DFT results

Zn4HfSn3O12 (space group P-1)
functional: PBEsol
remark: doubtful: the cell and its end members may not have kept one structure
mixing energy relative to ZnHfO3 and ZnSnO3 in the Pnma structure: -0.077 meV atom⁻¹